Computed values

Compound; Case; Functional; Remark; Ionisation energy (polarization's positive face) [eV]; Ionisation energy (polarization's negative face) [eV]; Electron affinity (polarization's positive face) [eV]; Electron affinity (polarization's negative face) [eV]; Computed band gap (counting any surface states) [eV]
free-standing (100) slab of polar orthorhombic (Pca21) Hf0.5Zr0.5O2 with 6 cation layers; pristine surfaces, applied biaxial strain -3%, c-axis polarization, Hf and Zr occupying alternate cation planes; one-shot HSE06 on r2SCAN+rVV10 orbitals and geometries; "not checked against measurements; the k-mesh can miss a band edge"; 8.45; 8.63; 3.16; 3.34; 5.29
free-standing (011) slab of polar orthorhombic (Pca21) ZrO2 with 8 cation layers; polarization axis c, +1.5% applied biaxial strain, 1 OH⁻ bound to the positively poled surface and as many H⁺ to the negatively poled one per 39 Å² cell; HSE06 on r2SCAN+rVV10 geometries; "not checked against measurements; sensitive to the arrangement of H; the k-mesh can miss a band edge"; 7.71; 6.14; 3.10; 1.52; 4.61
a free-standing (011) film of 8 cation layers cut from polar orthorhombic (Pca21) HfO2; polar axis c, with 3 HF taken up on each face per 37 Å² cell; r2SCAN+rVV10; "not checked against measurements; sensitive to the arrangement of H; the k-mesh can miss a band edge"; 6.02; 7.78; 2.56; 4.32; 3.46